An In atom (bonded to 5 O at 2.07 to 2.29 Å) in amorphous In-Ga oxide (In:Ga = 3:1) (defect-free, quenched sample 4) was studied in LAK on r2SCAN geometries (remark: such values missed their lab check, which had only other elements; a learned potential made the glass), where its ¹¹⁵In quadrupolar coupling constant C_Q equals 135 MHz.

An In atom (bonded to 6 O; 3.95 Å from the defect) at an O vacancy (charge 0; the missing O was bonded to 1 In, 1 Ga and 2 Zn; nearest metals In at 1.7 Å, Ga at 1.7 Å, Zn at 2.4 Å, Zn at 2.8 Å and In at 3.6 Å) in amorphous InGaZnO4 was studied in r²SCAN (remark: such values missed their lab check, which had only other elements; a learned potential made the glass), where its ¹¹⁵In quadrupolar coupling constant C_Q equals 146 MHz and its electric field gradient asymmetry parameter equals 0.68.

An In atom (bonded to 6 O; 3.86 Å from the defect) at interstitial H (charge -1; as H on metal; nearest metals Ga at 1.6 Å, Ga at 2.5 Å, Ga at 2.5 Å, In at 2.9 Å and Ga at 3.2 Å) in amorphous In-Ga oxide (In:Ga = 1:1) was studied in HSE06 on r2SCAN geometries (remark: such values missed their lab check, which had only other elements; a learned potential made the glass; usually not the lowest form at this charge), where its ¹¹⁵In quadrupolar coupling constant C_Q equals -188 MHz.

Within LAK on r2SCAN geometries, an In atom (bonded to 6 O; 2.91 Å from the defect) at interstitial H (charge +1; as a hydroxyl; nearest metals Zn at 2.3 Å, Zn at 2.4 Å, Zn at 2.8 Å, In at 2.9 Å and Zn at 2.9 Å) in amorphous indium gallium zinc oxide with an atomic ratio of In:Ga:Zn = 4:2:3 (remark: such values missed their lab check, which had only other elements; a learned potential made the glass) is found to have a ¹¹⁵In quadrupolar coupling constant C_Q of -260 MHz.

Within r²SCAN, an In atom (bonded to 5 O; 3.65 Å from the defect) at interstitial H (charge -1; as H on metal; nearest metals Zn at 1.6 Å, Ga at 1.9 Å, Zn at 2.3 Å, Ga at 2.8 Å and Ga at 3.0 Å) in amorphous indium gallium zinc oxide with an atomic ratio of In:Ga:Zn = 2:3:1 (remark: such values missed their lab check, which had only other elements; a learned potential made the glass; usually not the lowest form at this charge) is found to have a ¹¹⁵In quadrupolar coupling constant C_Q of 179 MHz and an electric field gradient asymmetry parameter of 0.38.

Within r²SCAN, an In atom (bonded to 5 O; 4.00 Å from the defect) at an O vacancy (charge +2; the missing O was bonded to 3 In; nearest metals In at 2.5 Å, In at 2.9 Å, In at 3.2 Å, In at 3.6 Å and In at 3.8 Å) in amorphous In2O3 (remark: such values missed their lab check, which had only other elements; a learned potential made the glass; includes a lasting rearrangement of the glass; the sign means little, as η is near 1) is found to have a ¹¹⁵In quadrupolar coupling constant C_Q of -151 MHz and an electric field gradient asymmetry parameter of 0.98.

An In atom (bonded to 5 O at 2.05 to 2.29 Å) in amorphous indium gallium zinc oxide with an atomic ratio of In:Ga:Zn = 3:1:1 (quenched, defect-free, sample ID 1) was studied in LAK on r2SCAN geometries (remark: such values missed their lab check, which had only other elements; a learned potential made the glass), where its ¹¹⁵In quadrupolar coupling constant C_Q equals 151 MHz.

Within LAK on r2SCAN geometries, an In atom (bonded to 5 O at 2.05 to 2.51 Å) in amorphous In-Ga-Zn oxide (In:Ga:Zn = 1:1:2) (defect-free, quenched sample 1) (remark: such values missed their lab check, which had only other elements; a learned potential made the glass) is found to have a ¹¹⁵In quadrupolar coupling constant C_Q of -324 MHz.

An In atom (bonded to 5 O; 3.65 Å from the defect) at interstitial H (charge +1; as a hydroxyl; nearest metals In at 2.6 Å, In at 2.6 Å, Ga at 2.7 Å, In at 3.1 Å and Zn at 3.2 Å) in amorphous indium gallium zinc oxide with an atomic ratio of In:Ga:Zn = 10:1:1 was studied in HSE06 on r2SCAN geometries (remark: such values missed their lab check, which had only other elements; a learned potential made the glass), where its ¹¹⁵In quadrupolar coupling constant C_Q equals -137 MHz.

An In atom (bonded to 5 O; 3.65 Å from the defect) at interstitial H (charge +1; as a hydroxyl; nearest metals Zn at 2.7 Å, In at 2.7 Å, In at 2.9 Å, Zn at 3.0 Å and In at 3.2 Å) in amorphous In-Zn-O with In:Zn = 2:1 was studied in HSE06 on r2SCAN geometries (remark: such values missed their lab check, which had only other elements; a learned potential made the glass), where its ¹¹⁵In quadrupolar coupling constant C_Q equals 221 MHz.

Within r2SCAN with semicore states, an In atom (bonded to 6 O at 2.05 to 2.39 Å) in amorphous indium gallium zinc oxide with an atomic ratio of In:Ga:Zn = 1:2:1 (quenched, defect-free, sample ID 3) (remark: such values missed their lab check, which had only other elements; a learned potential made the glass) is found to have a ¹¹⁵In quadrupolar coupling constant C_Q of -295 MHz.

An In atom (bonded to 6 O; 2.57 Å from the defect) at interstitial H (charge -1; as H on metal; nearest metals In at 1.8 Å, In at 2.2 Å, Ga at 2.3 Å, In at 2.6 Å and Ga at 3.5 Å) in amorphous In-Ga-O with In:Ga = 2:1 was studied in LAK on r2SCAN geometries (remark: such values missed their lab check, which had only other elements; a learned potential made the glass; usually not the lowest form at this charge), where its ¹¹⁵In quadrupolar coupling constant C_Q equals -317 MHz.

An In atom (bonded to 6 O; 3.52 Å from the defect) at an O vacancy (charge 0; the missing O was bonded to 1 In, 1 Ga and 2 Zn; nearest metals Ga at 1.7 Å, Zn at 1.8 Å, Zn at 1.9 Å, In at 2.6 Å and Ga at 3.3 Å) in amorphous indium gallium zinc oxide with an atomic ratio of In:Ga:Zn = 3:1:2 was studied in LAK on r2SCAN geometries (remark: such values missed their lab check, which had only other elements; a learned potential made the glass), where its ¹¹⁵In quadrupolar coupling constant C_Q equals 277 MHz.

An In atom (bonded to 5 O at 2.11 to 2.22 Å) in amorphous In-Ga-Zn oxide (In:Ga:Zn = 2:1:1) (defect-free, quenched sample 5) was studied in r2SCAN with semicore states (remark: such values missed their lab check, which had only other elements; a learned potential made the glass), where its ¹¹⁵In quadrupolar coupling constant C_Q equals -184 MHz.